| Formula | Case | Theory | Remark | Most stable charge state [e] |
|---|---|---|---|---|
| interstitial Ga in fluorinated silica glass (SiOF) containing 7% F | Fermi level at the middle of the band gap | DFT-r2SCAN | not checked against measurements; the glass is a bond-switching model | 1 |
| an extra Ru atom in porous organosilicate glass (SiCOH) with two methyl groups to three Si | Fermi level at mid-gap | DD-PBE0 on r2SCAN geometries | not checked against measurements; the glass is a bond-switching model | 1 |
| an extra Ru atom in amorphous AlN | Fermi level at mid-gap | DFT-r2SCAN | not checked against measurements; a learned potential made the glass | 0.00 |
| isolated La atom dissolved in sp²-bonded a-BN | Fermi level at the middle of the band gap | DD-PBE0 on r2SCAN geometries | not checked against measurements; the glass is a bond-switching model | 1 |